Simulation summary

HSE gives Ti on Hf's site next to Y on Zr's site in HfZrO4 [Pc] (polar orthorhombic phase, Hf and Zr in alternate (001) planes, charge 0, spin 1/2, about C1 symmetry, nucleus: Zr with 7 O at 1.98 to 2.29 Å, 3.15 Å from the atom with the most spin) (remark: not checked against measurements; a lower, rearranged state exists) a CQ(⁹¹Zr) of -39.1 MHz and an asymmetry parameter of the electric-field-gradient (EFG) tensor of 0.88. PBEsol on HSE06 geometries predicts that the point defect W_Zr in monoclinic zirconia [No. 14] (charge 0, spin 1, about C1 symmetry, nucleus: Zr with 7 O at 2.06 to 2.26 Å, 3.45 Å from the atom with the most spin) (remark: not checked against measurements) has a CQ(⁹¹Zr) of -22.7 MHz.